Simulation summary

DFT (PBEsol) gives a (010) surface slab of Cu2NiTi (about 8 Å thick (on the ordered crystal's own axes), with Co for the outermost Cu) a magnetic moment of 0.09 μB per atom.
DFT (PBEsol) predicts that the Co4VTi3 (110) surface (P4/mmm, No. 123) (8.3 Å film) has a magnetic moment of 0.20 μB per atom.
r2SCAN meta-GGA gives the Cr2CoSe4 (001) surface (C2/m, No. 12) (16.3 Å film) a magnetic moment of 1.02 μB per atom.
DFT-LDA gives the (11-20) surface of IrCo3Ni (R3m) (7.7 Å film) a magnetic moment of 1.15 μB per atom.
LDA+U gives the Fe2MnF8 (101) surface (I-42m, No. 121) (4.3 Å film) (remark: not the ground state) a magnetic moment of 1.36 μB per atom.
r2SCAN meta-GGA predicts that the rutile molybdenum(IV) oxide (110) surface (P42/mnm, No. 136) (6.5 Å film) has a magnetic moment of 0.67 μB per atom.
r2SCAN+rVV10 gives Al3Ni3Co (Imm2, No. 44) a magnetic moment of 0.22 μB per atom.
BEEF-vdW predicts that a (100) surface slab of Ni4Pd4Rh (about 8 Å thick (on the ordered crystal's own axes)) has a magnetic moment of 0.62 μB per atom.